Simulation summary

MgVAsO6 [Cm] was studied in DFT (PBEsol), where its formation energy from the elements equals -2.0 eV per atom. Within r2SCAN meta-GGA, SnGe$_2$Si$_3$N$_8$ [Pm, No. 6] (remark: doubtful: two programs disagree under PBEsol) is found to have a formation energy from the elements of -0.6 eV per atom.